optB88-vdW//rev-vdW-DF2 gives the reaction Ru(C6H6)(chd)* → Ru(C6H6)* + chd* on Ru(0001) precovered with 1.3 chd per nm² (1.59 nm² cell, chd: 1,3-cyclohexadiene) (remark: the same calculation in rev-vdW-DF2 missed its lab check on clean surfaces' barriers; the search may have missed a lower arrangement of the layer; only an estimate, as no saddle converged) an activation barrier relative to the adsorbed reactant of 3.21 eV and an apparent activation energy relative to the gas-phase reactant of 1.97 eV. RPBE//rev-vdW-DF2 predicts that the reaction MoO(C2H5)Cl2* → MoOCl2* + C2H5* on Mo(110) (remark: the saddle is mainly another motion than the bond's breaking; further bonds break past the saddle) has an activation barrier relative to the adsorbed reactant of 0.41 eV. optB88-vdW//rev-vdW-DF2 predicts that the dissociation step *CH2OH → *CH2 + *OH on the (211) facet of Rh (remark: the same calculation in rev-vdW-DF2 missed its lab check) has an activation barrier relative to the adsorbed reactant of 0.79 eV.